First-principles data

| Compound | System | Functional | Remark | Segregation energy relative to a substitutional site in bulk Cu (negative = favorable segregation) [eV] |
|---|---|---|---|---|
| Si in the symmetric tilt Σ3(112)/[1-10] GB of fcc Cu | substituting on the most open Cu site, one solute atom per 0.63 nm² | r²SCAN | this method missed its lab check | 0.05 |